Relaxed structures from a DFT study of Ni on In's site at the P core of the Lomer edge dislocation in InP (F-43m)

They can include metastable forms and reference structures, such as a clean host or a free molecule. Learned potentials proposed many of the starting structures, and made any amorphous part.

The defect in the dipole's cell (In279NiP280, charge -1, net moment 2 μB), relaxed in r2SCAN:
560
Lattice="20.6708 -20.9767 -2.0937 20.6722 20.9767 2.0832 0 0 16.707" pbc="T T T"
In 13.078 -12.554 -0.085
In 20.694 -18.761 -0.007
P 22.855 -17.26 -0.006
P 18.718 -17.212 -0.004
In 21.248 -12.777 -0.008
In 25.389 -12.803 -0.008
In 17.187 -12.648 -0.011
P 23.338 -11.264 -0.008
P 27.55 -11.347 -0.008
P 15.173 -11.155 -0.027
P 19.268 -11.207 -0.006
P 11.021 -11.114 -0.006
In 8.954 -6.925 -0.007
In 13.089 -6.925 -0.008
In 17.179 -6.845 -0.007
In 21.197 -6.743 -0.007
In 25.359 -6.73 -0.007
In 29.584 -6.644 -0.008
In 33.802 -6.644 -0.009
P 11.021 -5.536 -0.004
P 6.936 -5.438 -0.004
P 15.107 -5.438 -0.005
P 19.117 -5.237 -0.006
P 23.235 -5.226 -0.006
P 27.417 -5.168 -0.008
P 35.969 -5.168 -0.009
P 31.693 -5.052 -0.008
In 9.653 -1.226 -0.003
In 12.391 -1.227 -0.003
In 1.566 -0.768 -0.001
In 5.723 -0.849 -0.002
In 16.32 -0.849 -0.005
In 20.478 -0.768 -0.006
In 24.694 -0.728 -0.007
In 38.693 -0.728 -0.01
In 28.993 -0.606 -0.008
In 34.394 -0.605 -0.009
P 31.694 4.628 1.965
In 29.638 8.423 1.999
P 20.231 -20.212 2.082
In 23.119 -15.784 2.082
In 18.993 -15.742 2.082
P 21.107 -14.251 2.082
P 25.278 -14.311 2.081
P 17.114 -14.078 2.084
In 19.285 -9.759 2.08
In 23.358 -9.759 2.08
In 27.547 -9.794 2.08
In 11.022 -9.71 2.071
In 15.19 -9.733 2.054
P 8.927 -8.33 2.081
P 13.116 -8.33 2.08
P 17.246 -8.279 2.073
P 25.448 -8.254 2.08
P 21.306 -8.223 2.081
P 29.621 -8.203 2.08
In 11.021 -4.13 2.084
In 7.065 -4.021 2.083
In 14.978 -4.021 2.083
In 18.895 -3.771 2.081
In 23.018 -3.738 2.081
In 27.271 -3.648 2.079
In 36.115 -3.648 2.077
In 31.693 -3.494 2.079
P 9.072 -2.577 2.085
P 12.972 -2.578 2.085
P 5.256 -2.283 2.086
P 16.788 -2.282 2.083
P 20.878 -2.226 2.082
P 25.047 -2.205 2.081
P 38.339 -2.205 2.077
P 29.37 -2.098 2.076
P 34.017 -2.097 2.075
In 8.502 2.007 2.086
In 13.541 2.007 2.084
In 4.207 2.181 2.087
In 17.837 2.181 2.083
In 22.021 2.216 2.081
In 26.127 2.262 2.081
In 37.26 2.262 2.077
In 29.966 2.859 2.072
In 33.422 2.859 2.072
P 11.022 3.209 2.085
P 6.457 3.611 2.086
P 15.587 3.611 2.084
P 19.86 3.716 2.083
P 23.997 3.764 2.084
P 27.812 4.093 2.075
P 35.576 4.093 2.074
In 8.942 8.012 2.085
In 13.102 8.012 2.084
In 17.326 8.174 2.083
In 21.468 8.199 2.08
In 25.528 8.328 2.075
P 11.022 9.608 2.085
P 15.165 9.63 2.084
P 19.377 9.712 2.083
P 23.447 9.77 2.08
P 27.542 9.822 2.059
In 25.537 14.132 2.078
In 17.357 14.246 2.084
In 21.518 14.234 2.082
P 23.598 15.739 2.081
P 19.481 15.751 2.083
In 27.526 11.243 4.14
In 20.7 -18.764 4.17
P 22.859 -17.26 4.17
P 18.728 -17.21 4.171
In 21.258 -12.773 4.17
In 25.394 -12.802 4.169
In 17.202 -12.646 4.171
In 13.127 -12.452 4.164
P 23.346 -11.261 4.17
P 27.553 -11.345 4.169
P 19.28 -11.202 4.172
P 11.021 -11.092 4.174
P 15.227 -11.098 4.17
In 8.951 -6.926 4.168
In 13.092 -6.925 4.167
In 17.177 -6.851 4.161
In 21.198 -6.743 4.169
In 25.358 -6.731 4.168
In 29.584 -6.644 4.168
In 33.803 -6.645 4.167
P 11.021 -5.54 4.171
P 6.934 -5.438 4.171
P 15.109 -5.439 4.17
P 19.115 -5.241 4.167
P 23.235 -5.226 4.169
P 27.417 -5.169 4.166
P 35.97 -5.169 4.164
P 31.693 -5.053 4.166
In 9.652 -1.229 4.174
In 12.391 -1.229 4.174
In 5.724 -0.85 4.174
In 16.319 -0.85 4.172
In 1.567 -0.771 4.176
In 20.476 -0.771 4.171
In 24.691 -0.73 4.169
In 38.695 -0.73 4.165
In 28.985 -0.617 4.162
In 34.402 -0.616 4.16
P 7.936 0.615 4.175
P 14.107 0.615 4.173
P 3.753 0.734 4.175
P 18.29 0.734 4.171
P 22.483 0.765 4.17
P 26.702 0.832 4.17
P 36.685 0.832 4.166
P 30.578 1.417 4.15
P 32.809 1.418 4.15
In 11.022 4.805 4.173
In 6.652 5.105 4.174
In 15.393 5.104 4.173
In 19.596 5.193 4.171
In 23.723 5.234 4.17
In 27.71 5.518 4.166
In 35.677 5.518 4.165
In 31.694 5.789 4.15
P 8.919 6.445 4.174
P 13.125 6.445 4.173
P 17.437 6.665 4.172
P 21.609 6.725 4.171
P 25.601 6.898 4.17
P 29.604 7.137 4.166
P 33.783 7.137 4.165
In 11.022 11.173 4.173
In 15.169 11.182 4.172
In 19.357 11.217 4.17
In 23.43 11.218 4.167
P 17.267 12.722 4.171
P 25.469 12.697 4.158
P 13.095 12.774 4.173
P 21.409 12.754 4.17
In 19.698 17.239 4.171
In 23.821 17.205 4.169
P 21.837 18.751 4.17
P 29.368 -2.102 6.25
P 34.019 -2.102 6.249
In 29.589 8.524 6.248
In 25.538 14.126 6.246
P 20.232 -20.213 6.259
In 23.121 -15.784 6.258
In 18.997 -15.742 6.259
P 25.279 -14.311 6.258
P 21.11 -14.249 6.259
P 17.116 -14.079 6.261
In 19.293 -9.756 6.26
In 23.363 -9.757 6.258
In 27.548 -9.793 6.258
In 11.021 -9.693 6.261
In 15.214 -9.698 6.26
P 8.922 -8.322 6.262
P 13.121 -8.322 6.261
P 17.269 -8.256 6.26
P 25.452 -8.251 6.258
P 21.313 -8.22 6.259
P 29.622 -8.201 6.257
In 11.021 -4.135 6.261
In 7.064 -4.024 6.261
In 14.979 -4.024 6.261
In 18.891 -3.779 6.259
In 23.016 -3.739 6.258
In 27.268 -3.652 6.254
In 36.119 -3.652 6.252
In 31.693 -3.499 6.255
P 9.071 -2.582 6.261
P 12.972 -2.583 6.261
P 5.256 -2.285 6.263
P 16.787 -2.285 6.26
P 20.874 -2.231 6.259
P 25.046 -2.206 6.257
P 38.341 -2.206 6.254
In 8.503 2.006 6.262
In 13.54 2.007 6.261
In 4.21 2.18 6.263
In 17.834 2.18 6.26
In 22.015 2.213 6.259
In 26.111 2.256 6.258
In 37.277 2.256 6.254
In 29.92 2.766 6.259
In 33.468 2.766 6.259
P 11.022 3.209 6.262
P 6.458 3.611 6.263
P 15.585 3.611 6.261
P 19.855 3.716 6.26
P 23.987 3.766 6.259
P 27.811 4.077 6.257
P 35.576 4.078 6.255
P 31.694 4.477 6.266
In 8.943 8.012 6.262
In 13.101 8.012 6.261
In 17.321 8.175 6.26
In 21.457 8.203 6.258
In 25.513 8.33 6.257
P 11.022 9.61 6.262
P 15.162 9.631 6.261
P 19.37 9.715 6.26
P 23.435 9.775 6.258
P 27.488 9.878 6.255
In 17.357 14.245 6.259
In 21.518 14.233 6.258
P 23.6 15.736 6.254
P 19.481 15.75 6.258
In 20.7 -18.764 8.347
P 22.859 -17.26 8.347
P 18.728 -17.21 8.347
In 21.258 -12.773 8.348
In 25.394 -12.802 8.347
In 17.202 -12.646 8.35
P 23.346 -11.261 8.347
P 27.553 -11.345 8.346
P 19.281 -11.202 8.348
P 11.021 -11.092 8.348
In 21.198 -6.743 8.349
In 25.359 -6.73 8.347
In 29.584 -6.644 8.346
In 33.803 -6.644 8.345
P 23.235 -5.226 8.348
P 27.418 -5.165 8.347
P 35.969 -5.166 8.345
P 31.693 -5.052 8.346
In 9.653 -1.229 8.348
In 12.391 -1.23 8.348
In 16.319 -0.851 8.349
In 20.475 -0.772 8.347
In 24.689 -0.733 8.347
In 38.697 -0.733 8.343
In 28.974 -0.642 8.346
In 34.413 -0.641 8.345
P 14.107 0.615 8.348
P 18.289 0.734 8.348
P 22.482 0.764 8.347
P 26.701 0.829 8.347
P 36.686 0.83 8.343
P 30.577 1.379 8.347
P 32.81 1.38 8.347
In 15.392 5.104 8.349
In 19.594 5.192 8.348
In 23.718 5.234 8.347
In 27.702 5.51 8.346
In 35.685 5.51 8.345
In 31.694 5.835 8.348
P 13.124 6.445 8.35
P 17.435 6.666 8.349
P 21.606 6.727 8.348
P 25.599 6.898 8.346
P 29.588 7.143 8.345
P 33.799 7.144 8.343
In 15.167 11.183 8.349
In 19.352 11.219 8.349
In 23.422 11.221 8.346
In 27.502 11.279 8.345
P 17.263 12.725 8.349
P 25.447 12.72 8.346
P 21.403 12.757 8.348
In 19.7 17.237 8.348
In 23.824 17.197 8.347
P 21.841 18.746 8.347
In 13.127 -12.451 8.356
P 15.228 -11.098 8.351
In 8.951 -6.925 8.355
In 13.092 -6.925 8.354
In 17.177 -6.85 8.36
P 11.021 -5.54 8.352
P 6.934 -5.438 8.352
P 15.109 -5.438 8.352
P 19.116 -5.24 8.352
In 5.724 -0.851 8.351
In 1.569 -0.772 8.351
P 7.936 0.615 8.351
P 3.754 0.733 8.352
In 11.022 4.804 8.35
In 6.652 5.104 8.351
P 8.92 6.445 8.351
In 11.022 11.174 8.35
P 13.094 12.776 8.35
P 20.23 -20.21 10.437
In 23.119 -15.784 10.435
In 18.993 -15.742 10.437
P 21.107 -14.251 10.436
P 25.278 -14.311 10.435
P 17.114 -14.078 10.437
In 19.286 -9.759 10.44
In 23.359 -9.759 10.437
In 27.547 -9.794 10.435
P 8.927 -8.33 10.443
P 13.116 -8.329 10.441
P 17.247 -8.279 10.448
P 25.449 -8.253 10.436
P 21.306 -8.222 10.437
P 29.621 -8.202 10.434
In 11.021 -4.13 10.439
In 7.065 -4.021 10.44
In 14.978 -4.021 10.44
In 18.894 -3.771 10.438
In 23.017 -3.738 10.436
In 27.269 -3.651 10.439
In 36.118 -3.651 10.437
In 31.693 -3.498 10.436
P 9.072 -2.577 10.438
P 12.972 -2.578 10.438
P 5.256 -2.283 10.44
P 16.787 -2.282 10.438
P 20.878 -2.226 10.437
P 25.047 -2.205 10.437
P 38.34 -2.205 10.433
P 29.369 -2.101 10.444
P 34.018 -2.101 10.442
In 8.503 2.006 10.439
In 13.54 2.006 10.437
In 4.21 2.18 10.44
In 17.834 2.18 10.436
In 22.015 2.212 10.436
In 26.111 2.256 10.436
In 37.277 2.256 10.432
In 29.92 2.767 10.435
In 33.468 2.767 10.434
P 11.022 3.208 10.438
P 6.458 3.611 10.439
P 15.585 3.611 10.437
P 19.855 3.716 10.436
P 23.987 3.766 10.435
P 27.811 4.078 10.435
P 35.577 4.079 10.434
P 31.694 4.478 10.43
In 8.943 8.012 10.439
In 13.101 8.012 10.438
In 17.321 8.175 10.438
In 21.457 8.203 10.437
In 25.513 8.33 10.436
In 29.588 8.525 10.441
P 11.022 9.61 10.439
P 15.162 9.631 10.438
P 19.37 9.715 10.437
P 23.435 9.775 10.435
P 27.487 9.878 10.436
In 25.538 14.126 10.445
In 17.356 14.247 10.438
In 21.517 14.234 10.437
P 23.599 15.736 10.44
P 19.481 15.751 10.437
In 11.022 -9.709 10.451
In 15.19 -9.732 10.465
In 20.693 -18.76 12.526
P 22.855 -17.26 12.524
P 18.718 -17.211 12.523
In 21.248 -12.777 12.527
In 25.389 -12.803 12.524
In 17.187 -12.648 12.531
P 23.338 -11.264 12.524
P 27.55 -11.347 12.523
P 15.175 -11.153 12.547
P 19.269 -11.207 12.527
P 11.021 -11.113 12.527
In 8.954 -6.925 12.531
In 13.089 -6.925 12.53
In 17.179 -6.845 12.528
In 21.197 -6.743 12.525
In 25.358 -6.731 12.525
In 29.584 -6.645 12.523
In 33.803 -6.645 12.522
P 11.021 -5.536 12.527
P 6.936 -5.438 12.528
P 15.107 -5.437 12.527
P 19.117 -5.237 12.526
P 23.234 -5.226 12.525
P 27.417 -5.169 12.526
P 35.97 -5.169 12.524
P 31.693 -5.053 12.524
In 9.652 -1.226 12.526
In 12.391 -1.227 12.527
In 1.566 -0.768 12.53
In 5.723 -0.849 12.529
In 16.319 -0.849 12.526
In 20.477 -0.768 12.526
In 24.692 -0.73 12.525
In 38.695 -0.73 12.521
In 28.986 -0.614 12.531
In 34.402 -0.614 12.53
P 7.935 0.617 12.528
P 14.108 0.617 12.526
P 3.753 0.735 12.529
P 18.29 0.735 12.525
P 22.484 0.767 12.525
P 26.702 0.832 12.524
P 36.685 0.833 12.52
P 30.578 1.421 12.545
P 32.81 1.421 12.544
In 11.022 4.805 12.527
In 6.652 5.104 12.528
In 15.393 5.104 12.526
In 19.596 5.193 12.525
In 23.722 5.234 12.525
In 27.71 5.518 12.525
In 35.677 5.519 12.524
In 31.694 5.791 12.546
P 8.919 6.445 12.527
P 13.125 6.445 12.527
P 17.437 6.665 12.526
P 21.608 6.726 12.524
P 25.601 6.899 12.522
P 29.603 7.138 12.523
P 33.784 7.139 12.522
In 11.022 11.174 12.528
In 15.169 11.183 12.527
In 19.357 11.217 12.527
In 23.43 11.218 12.526
P 17.266 12.723 12.527
P 25.469 12.698 12.533
P 13.095 12.775 12.527
P 21.409 12.754 12.526
In 19.699 17.238 12.526
In 23.821 17.205 12.525
P 21.838 18.751 12.525
In 13.08 -12.551 12.604
In 27.525 11.244 12.551
P 20.229 -20.211 14.613
In 23.102 -15.782 14.612
In 18.952 -15.741 14.613
P 21.08 -14.255 14.613
P 25.268 -14.313 14.612
P 17.06 -14.085 14.614
In 19.287 -9.759 14.614
In 23.358 -9.76 14.612
In 27.547 -9.794 14.611
In 11.022 -9.715 14.614
In 15.201 -9.721 14.614
P 8.927 -8.331 14.615
P 13.116 -8.33 14.614
P 17.254 -8.271 14.614
P 25.449 -8.254 14.612
P 21.307 -8.222 14.613
P 29.621 -8.203 14.611
In 11.021 -4.129 14.615
In 7.066 -4.02 14.615
In 14.978 -4.02 14.615
In 18.894 -3.771 14.613
In 23.018 -3.737 14.613
In 27.271 -3.648 14.613
In 36.115 -3.648 14.611
In 31.693 -3.494 14.611
P 9.071 -2.576 14.615
P 12.972 -2.577 14.615
P 5.256 -2.282 14.617
P 16.787 -2.282 14.614
P 20.878 -2.226 14.613
P 25.047 -2.205 14.613
P 38.339 -2.205 14.609
P 29.37 -2.098 14.616
P 34.017 -2.097 14.614
In 8.502 2.008 14.617
In 13.541 2.008 14.615
In 4.207 2.182 14.618
In 17.837 2.182 14.614
In 22.022 2.217 14.614
In 26.127 2.262 14.613
In 37.26 2.262 14.61
In 29.966 2.863 14.624
In 33.421 2.863 14.623
P 11.022 3.209 14.616
P 6.456 3.612 14.616
P 15.587 3.612 14.615
P 19.86 3.717 14.613
P 23.997 3.765 14.611
P 27.811 4.093 14.616
P 35.576 4.094 14.615
In 8.942 8.012 14.616
In 13.102 8.012 14.615
In 17.326 8.174 14.615
In 21.467 8.2 14.615
In 25.528 8.328 14.617
P 11.022 9.609 14.616
P 15.165 9.63 14.615
P 19.377 9.712 14.615
P 23.447 9.77 14.613
P 27.54 9.823 14.632
In 25.537 14.132 14.614
In 17.358 14.245 14.616
In 21.518 14.234 14.614
P 23.598 15.739 14.613
P 19.481 15.751 14.614
P 31.694 4.635 14.734
In 29.636 8.426 14.689
P 7.935 0.616 16.705
P 14.108 0.617 16.703
P 3.753 0.735 16.706
P 18.291 0.735 16.702
P 22.485 0.766 16.701
P 26.704 0.833 16.7
P 36.683 0.833 16.697
P 30.579 1.425 16.7
P 32.809 1.425 16.7
In 11.022 4.805 16.704
In 6.645 5.105 16.705
In 15.399 5.105 16.703
In 19.613 5.194 16.702
In 23.763 5.235 16.701
In 27.805 5.555 16.699
Ni 31.694 5.632 16.703
In 35.582 5.555 16.698
P 8.916 6.444 16.704
P 13.128 6.444 16.703
P 17.447 6.664 16.702
P 21.635 6.721 16.701
P 25.655 6.892 16.7
P 29.884 6.939 16.696
P 33.503 6.94 16.695
In 11.022 11.173 16.704
In 15.169 11.182 16.703
In 19.357 11.217 16.702
In 23.429 11.218 16.7
In 27.514 11.255 16.699
P 17.267 12.722 16.703
P 25.461 12.706 16.7
P 13.095 12.774 16.704
P 21.408 12.754 16.701
In 19.698 17.239 16.702
In 23.821 17.205 16.701
P 21.837 18.751 16.701
